r2SCAN shifted to the HSE06 gap predicts that K2CaZn2O4 in C2/m has a refractive index approximately perpendicular to (001) at a wavelength of 589 nm of 1.77, a n (E ∥ b, λ = 589 nm) of 1.83 and a 589 nm refractive index along an indicatrix axis inclined at 7° to a of 1.84. r²SCAN gives SrRhZn$_3$ in C2/m a width of the hyperbolic region of 0.00 eV and an average interband ε₂ between 800 and 2500 nm of 34. HSE gives LiBaCeO$_3$ in Cmcm a computed bandgap energy of 1.90 eV. r²SCAN predicts that CaYRhPt in F-43m has a volume of 20.2 Å³ per atom. r²SCAN predicts that Zr$_2$PdZn$_{16}$ in R3m has a plasma frequency ω$_p$ of 3.77 eV, an RMS Fermi velocity of 5.42 ×10⁵ m/s, a ρ$_{0λ}$ product of 19.8 ×10⁻¹⁶ Ω m², a minimum plasma energy ħω_p of 3.71 eV, a maximum Drude plasma frequency of 3.80 eV and a ρ$_{0λ}$ along the best axis of 19.1 ×10⁻¹⁶ Ω m². r²SCAN gives ZrPdSn in Pnma a real part of the dielectric constant at a wavelength of 633 nm of 3.7 and an optical dielectric constant (imaginary part, 633 nm) of 19. r²SCAN gives YCo$_2$Zn$_{10}$ in Fmmm a mean Bader basin volume V$_{Bader}$ of Y of 15.5 Å³, a mean Bader basin volume V$_{Bader}$ of Co of 13.3 Å³ and a mean Bader basin volume V$_{Bader}$ of Zn of 14.7 Å³. r²SCAN predicts that Cr$_2$MnSi in Immm has an average spin moment m$_s$ per Cr site including the moments it induces of 1.48 μB and an average spin moment m$_s$ per Mn site including the moments it induces of 0.35 μB. r2SCAN+U gives SrZnMnF$_6$ in P312 a Zn quadrupolar coupling constant C$_Q$ (absolute value) of 1.82 MHz, a highest Zn NQR frequency of 0.547 MHz, a zz component of the Mn electric-field-gradient tensor in its principal axis system of 1.65 ×10²¹ V/m², a Mn-site field-gradient asymmetry parameter of 0.00, a Mn quadrupolar coupling constant C$_Q$ (absolute value) of 13.2 MHz and a highest Mn NQR frequency of 3.96 MHz. r2SCAN+rVV10 predicts that La4SnSbS2 in P2/m has a spectral reflectance R(λ) at 450 nm of 33 %, a spectral reflectance R(λ) at 550 nm of 32 %, a spectral reflectance R(λ) at 633 nm of 33 % and a spectral reflectance R(λ) at 650 nm of 33 %. r²SCAN gives YGaAl$_2$ in P4/mmm an elastic shear modulus of 60.0 GPa, an E-modulus of 143 GPa, a Poisson ratio of 0.19, a density of 4.64 g/cm^3, a B of 76.9 GPa and a universal anisotropic index of 0.02. r²SCAN predicts that BaAgAu2Zn in I-4m2 has a volume of 23.7 Å³ per atom. r²SCAN predicts that Ba$_2$ScCmO$_6$ in Fm-3m has an electron occupation of the 5p subshell per barium atom of 5.9, an E$_F$-referenced center of mass of the occupied Ba 5p partial DOS of -11.65 eV, an electron occupation of the 3d subshell per scandium atom of 1.2, an E$_F$-referenced center of mass of the occupied Sc 3d partial DOS of -3.21 eV, a Cm 6d orbital occupancy per atom of 1.6 and a centroid of the occupied Cm 6d PDOS (E$_F$ = 0) of -3.49 eV. r²SCAN predicts that Ti$_{12}$CuSn$_3$ in Pmmm has a partial DOS of Ti 3d states at E$_F$ per eV and Ti atom of 1.12, a partial DOS of Cu 3d states at E$_F$ per eV and Cu atom of 0.10, a partial DOS of Sn 5s states at E$_F$ per eV and Sn atom of 0.018 and a partial DOS of Sn 5p states at E$_F$ per eV and Sn atom of 0.20. r2SCAN+rVV10 predicts that La$_4$GeSb$_2$Se in P2/m has a partial DOS of Se 4p states at E$_F$ per eV and Se atom of 0.010. r2SCAN+U gives Cs$_2$UTeI$_5$ in I4mm an electron occupation of the 5p subshell per cesium atom of 6.0, an occupied Cs 5p band center relative to the valence band maximum of -8.18 eV, an electron occupation of the 6d subshell per uranium atom of 2.6, an electron occupation of the 5f subshell per uranium atom of 2.8, an occupied U 5f band center relative to the valence band maximum of -1.19 eV and an electron occupation of the 5s subshell per tellurium atom of 1.8. r²SCAN predicts that LiScSi$_2$O$_6$ clinopyroxene in C2/c has a Sc quadrupolar coupling constant C$_Q$ (absolute value) of 6.65 MHz, a highest Sc NQR frequency of 1.34 MHz, a zz component of the Si electric-field-gradient tensor in its principal axis system of -2.42 ×10²¹ V/m² and a Si-site field-gradient asymmetry parameter of 0.45. r2SCAN+rVV10 predicts that CuTaTe3 in Pnma has a minimum Cu–Te interatomic distance of 2.50 angstrom and a minimum Ta–Te interatomic distance of 2.65 angstrom. r2SCAN+rVV10 gives CsK3Na2As2 in P3m1 an electron DOS effective mass of 0.16 m0, an effective conduction band density of states (300 K) of 1.7e+18 cm^-3, an energy offset of the second conduction band from the first of 1.97 eV, a m$_h$* of 3.6 m0, a hole DOS mass m$_{dh}$ of 5.8 m0 and a hole effective density of states (Nv) at 300 K of 3.5e+20 cm^-3. r²SCAN predicts that Sc9MgZr2 in P4/mmm has a heat of formation of 0.05 eV atom⁻¹. r²SCAN predicts that Co$_5$Pd in C2/m has a mean Bader basin volume V$_{Bader}$ of Co of 11.0 Å³ and a mean Bader basin volume V$_{Bader}$ of Pd of 14.8 Å³. r²SCAN gives La2Mg6Zn3 in P-62m a plasma frequency ω$_p$ of 3.53 eV, an RMS Fermi velocity of 4.59 ×10⁵ m/s, a ρ$_{0λ}$ product of 19.0 ×10⁻¹⁶ Ω m², a minimum plasma energy ħω_p of 2.81 eV, a maximum Drude plasma frequency of 4.64 eV and a ρ$_{0λ}$ along the best axis of 11.7 ×10⁻¹⁶ Ω m². r²SCAN gives Y$_2$AuGe in P2$_1$/m a zz component of the Ge electric-field-gradient tensor in its principal axis system of -2.29 ×10²¹ V/m², a Ge-site field-gradient asymmetry parameter of 0.14, a Ge quadrupolar coupling constant C$_Q$ (absolute value) of 10.8 MHz and a highest Ge NQR frequency of 1.80 MHz. r²SCAN gives SrAu$_5$Ga$_2$ in Immm a computed bandgap energy of 0.00 eV. r²SCAN gives Ta$_2$PtC in R-3m (remark: metallic, and in good metals electrons carry most of the heat) a bulk modulus divided by modulus of rigidity of 3.24, a longitudinal wave velocity of 4.77 km s⁻¹, a v$_t$ of 2.23 km s⁻¹, a v$_m$ of 2.51 km s⁻¹, a Debye characteristic temperature of 309 K and a κ$_L$,min of 0.88 W m-1 K-1. r²SCAN predicts that GdIr$_2$B$_2$ in Fddd has an average interband ε₂ between 800 and 2500 nm of 18. HSE predicts that CeCr(BO$_3$)$_2$ in R-3 has a computed lowest direct bandgap of 3.68 eV. r²SCAN predicts that Sr2Ag6P5 in I4/mmm has a first-neighbor distance r(P–P) of 2.23 angstrom, a minimum Ag–P interatomic distance of 2.63 angstrom and a minimum Sr–P interatomic distance of 3.23 angstrom. r²SCAN gives Ru$_4$Al$_3$B$_2$ in P4/mmm a volume of 11.7 Å³ per atom. r2SCAN+rVV10 predicts that Y$_2$NBr$_3$ in C2/m has a mean Bader basin volume V$_{Bader}$ of Y of 14.5 Å³, a mean Bader basin volume V$_{Bader}$ of N of 18.1 Å³ and a mean Bader basin volume V$_{Bader}$ of Br of 34.9 Å³. r²SCAN predicts that Na$_2$MnIr$_2$S$_6$ in C2/m has an electron occupation of the 3d subshell per manganese atom of 5.2, an occupied Mn 3d band center relative to the valence band maximum of -3.58 eV, an electron occupation of the 5d subshell per iridium atom of 7.5, an occupied Ir 5d band center relative to the valence band maximum of -2.59 eV, an electron occupation of the 3p subshell per sulfur atom of 4.6 and an occupied S 3p band center relative to the valence band maximum of -3.57 eV. r2SCAN+U+rVV10 predicts that CsNaVCl6 in C2 has an energy above the ground-state hull of 76 meV atom⁻¹ and a density of 2.42 g/cm^3.